First-principles data

crystal & case & theory & remark & log rate (base 10, s⁻¹ per free site) with the gas at 1 Torr as the initial state, at 400 °C & log rate (base 10, s⁻¹ per free site) with the gas at 1 Torr as the initial state, at 600 °C & log rate (base 10, s⁻¹ per free site) with the gas at 1 Torr as the initial state, at 800 °C & log rate (base 10, s⁻¹ per free site) with the gas at 1 Torr as the initial state, at 1000 °C \\
\hline
Cl-terminated Si(001)-(2×1) except at the reaction site & reaction Si4H10(g) → Si2H5* + Si2H5* (dissociative adsorption) at the two atoms of one dimer (bare Si and bare Si), surface cell area 2.36 nm² & transition-state theory on RPBE//r²SCAN+rVV10 & r2SCAN+rVV10 missed its lab check on barriers; a lower path may exist & -8.4 & -6.5 & -5.3 & -4.4 \\